Calculated properties

r²SCAN+rVV10 run on Ca3MgSe4 [Cmmm] finished: net magnetization = 0.00 μB per atom
rVV10 run on 1T-ZrTe2 [P-3m1] finished: net magnetization = 0.00 μB per atom
HSE06 run on Ag2CdZn3Ga2S8 [P1] finished: net magnetization = 0.00 μB per atom
r²SCAN+rVV10 run on CsV2Br6 [P-31m] (remark: the magnetic order is undecided) finished: net magnetization = 0.56 μB per atom